First-principles data

When Cu2NiTeO5 in C2/m, No. 12 is calculated with r2SCAN+U, the density ρ is 5.69 g/cm3.